DFT results

Task: estimate the PBEsol result for charge-compensated La/Sc co-doped polar orthorhombic ZrO$_{2}$ (Pca2_1) with La on 3.12% and Sc on 3.12% of cation sites and vacancies on 1.56% of O sites (unstressed, disorder represented by a single Zr$_{30}$LaScO$_{63}$ quasirandom cell).
Answer: mean static dielectric constant at fixed strain 26.9, κ along the long axis a (static, fixed strain) 23.2, static dielectric constant along b at fixed strain 28.3 and static dielectric tensor component ε$_{33}$ at fixed strain, with 3 along the polar axis c 29.1

Task: estimate the LDA result for perovskite-type CaTiO$_{3}$ in which bismuth replaces 4 of the calcium atoms and scandium replaces 4 of the titanium atoms in 8 formula units (single special quasi-random cell, stress-free bulk, Cc, pseudocubic a ≤ b ≤ c, single domain, 0 K, fixed strain) (remark: the same calculation in r2SCAN+rVV10 missed its lab check; the perovskite cell's tilts and polarity may come from its cation order; the cell is polar, so this may be a frozen ferroelectric's response; r2SCAN+rVV10 overestimates undoped CaTiO3's permittivity).
Answer: average static dielectric constant 49.3, static relative permittivity along the a axis 46.0, static relative permittivity along the b axis 46.0 and static dielectric tensor component ε$_{cc}$ 55.9

Q: What does PBEsol give for tetragonal (P42/nmc) ZrO2 with Ga on 9.38% of the cation sites and V on 9.38% of the cation sites (stress-free, one quasi-random Zr26Ga3V3O64 cell) (remark: the same calculation in r2SCAN+rVV10 missed its lab check; the tetragonal cell is distorted, and is tetragonal only on average; functionals disagree widely)?
A: The mean static dielectric constant at fixed strain is 34.6, the lowest principal static κ at fixed strain is 20.2, the intermediate principal value of the clamped static dielectric tensor is 34.2 and the greatest principal value of the static relative permittivity tensor at zero strain change is 49.4.

Task: estimate the PBEsol result for perovskite SrHfO$_{3}$ with 1 La and 1 Na both substituting for Sr per 8 formula units (minimum-energy configuration among those sampled, fully optimized, Pm symmetry, a ≤ b ≤ c in pseudocubic notation, monodomain, clamped-cell response at 0 K) (remark: the same calculation in r2SCAN+rVV10 missed its lab check).
Answer: average static dielectric constant 30.0, static relative permittivity along the a axis 29.8, static relative permittivity along the b axis 30.2 and static dielectric tensor component ε$_{cc}$ 29.9